DFT results

Compound  Symmetry  System  Functional  Remark  Result
Ru  Fm-3m  -  BLYP  -  density of electronic states g(E) within roughly 0.4 eV on either side of the Fermi level 1.078 states/eV per atom
Sb<sub>2</sub>Te<sub>3</sub>  R-3m  neutral tellurium-on-antimony antisite, antimony-rich, 35 atoms/cell  PET-OMat-S+D3(BJ) (machine-learned potential)  -  formation energy E<sub>f</sub> 0.91 eV
W2Mo2SSe7  Cm  neutral Li interstitial, 24-atom cell, from the pure elements  MACE-MPA-0+D3(BJ) (machine-learned potential)  -  formation energy E<sub>f</sub> -1.32 eV
NbYO<sub>4</sub>  P2<sub>1</sub>  neutral oxygen vacancy defect (site 4 of 4), 24 atoms per supercell, pure elements as reference  DFT (PBEsol)  -  formation energy E<sub>f</sub> 5.31 eV
wurtzite Si<sub>0.5</sub>Ge<sub>0.5</sub>(10-10) surface  -  film thickness: 16.9 Å, termination: H  optB88-vdW  doubtful: it includes the strain energy of another functional's geometry  γ (relative to bulk and molecular H<sub>2</sub>) 0.377 J/m^2
Sb<sub>2</sub>S<sub>3</sub>  Pnma  sheet, 1L  PBE+D3(BJ)  -  heat of formation -0.25 eV/atom
ordered PbZr<sub>0.5</sub>Ti<sub>0.5</sub>O<sub>3</sub>(010) surface  Amm2  d<sub>slab</sub> = 8.0 Å  DFT (PBEsol)  -  electron affinity (EA) 2.75 eV
Al<sub>2</sub>InP<sub>2</sub>As  P3m1  substitutional silicon impurity at the arsenic site, 1/9 substitution  DFT (PBE)  doubtful: it includes the strain energy of another functional's geometry  ΔE<sub>sub</sub> 1.96 eV
byströmite (MgSb<sub>2</sub>O<sub>6</sub>)  -  neutral native oxygen interstitial, 36 atoms per supercell, pure elements as reference  DFT (PBEsol)  -  formation energy E<sub>f</sub> 2.13 eV
Al<sub>12</sub>W  Im-3  substitutional tantalum impurity at the tungsten site, 1/4 substitution  DFT (PBE)  -  density of electronic states g(E) within roughly 0.4 eV on either side of the Fermi level 0.372 states/eV per atom
HfSSe  Cm  sheet, 2 monolayers  HSE06@PBE  -  E<sub>vac</sub> − E<sub>VBM</sub> 6.14 eV
ordered Mg<sub>0.5</sub>Zn<sub>0.5</sub>TiO<sub>3</sub>  R3  -  rigid-ion Morse (force field)  -  enthalpy of mixing ΔH<sub>mix</sub> from the R-3 end members ZnTiO<sub>3</sub> and MgTiO<sub>3</sub> 0.081 meV atom⁻¹